Simulation summary

TaNb<sub>2</sub>Se<sub>5</sub> (space group #11) by r2SCAN+rVV10 => density 7.44 g/cm³, energy above competing phases -6 meV/atom, cohesive energy 5.44 eV/atom, states at Fermi level 0.37 per eV per atom
NaMoRe<sub>2</sub>O<sub>6</sub> (space group #2), without spin polarization by r²SCAN => density 9.14 g/cm³, cohesive energy 5.65 eV/atom
LiHgGa<sub>3</sub>Sb<sub>4</sub> (space group #215) by r2SCAN+rVV10 => density 6.07 g/cm³, cohesive energy 2.69 eV/atom, states at Fermi level 0.003 per eV per atom
Zn<sub>2</sub>Ga<sub>3</sub>Ge<sub>2</sub> (space group #166), without spin polarization by r²SCAN => density 5.90 g/cm³, cohesive energy 2.69 eV/atom, states at Fermi level 0.227 per eV per atom
InNbO<sub>3</sub> (space group #2) by r²SCAN => density 4.98 g/cm³, energy above competing phases 99 meV/atom, cohesive energy 5.73 eV/atom
KNdAg<sub>6</sub>Sc<sub>3</sub>NbO<sub>12</sub> (space group #149) by r²SCAN => density 5.72 g/cm³, energy above competing phases 63 meV/atom
MgMo<sub>2</sub>O<sub>4</sub> (space group #227) by r2SCAN+U => density 5.49 g/cm³
Sr<sub>3</sub>PtN<sub>2</sub>S<sub>2</sub> (space group #6) by r²SCAN => density 4.59 g/cm³, energy above competing phases 109 meV/atom, cohesive energy 4.75 eV/atom, states at Fermi level 0.15 per eV per atom